According to r²SCAN+rVV10, the 99Ru Mössbauer spectrum of BiRuO5 in P1 has a mean IS (vs. metallic Ru) of 0.57 mm/s.
At the DFT (r2SCAN) level, Zn8Pt2Mn in Immm shows a K_0 of 118 GPa.
According to DFT (r2SCAN), rubidium hexafluoroiridate(V) (RbIrF6) in P-1 has a calculated band gap of 0.47 eV.
At the hybrid DFT (HSE06) level, Sr2Pd3ZnSb4 in P-4m2 shows a calculated band gap of 0.00 eV.
At the DFT (r2SCAN) level, AuBaGe in P6_3/mmc shows a cell volume per atom of 28.2 Å³/atom.
At the DFT (r2SCAN) level, UPb2CaO6 in P2_1/c shows a calcium electric field gradient (V_zz) of -2.30 ×10²¹ V/m², an electric field gradient asymmetry η at the calcium nucleus of 0.76, a size of the Ca NMR quadrupolar coupling C_Q of 2.27 MHz, a max. NQR freq. (Ca) of 0.457 MHz, a lead electric field gradient (V_zz) of -13.7 ×10²¹ V/m² and an electric field gradient asymmetry η at the lead nucleus of 0.15.
According to DFT (r2SCAN), calcium zinc oxysulfide (CaZnOS) in Cmc2_1 has an average Ca Bader charge of 1.55 e, an average Zn Bader charge of 1.11 e, an average O Bader charge of -1.37 e and an average S Bader charge of -1.30 e.
At the DFT (r2SCAN) level, Al6Ag4Ba in P-6m2 shows a modulus of elasticity in shear of 37.0 GPa, a Young's modulus E of 95.8 GPa, a transverse contraction ratio of 0.29, a density of 5.70 g/cc, a B of 77.6 GPa and a universal anisotropy index A^U of 0.11.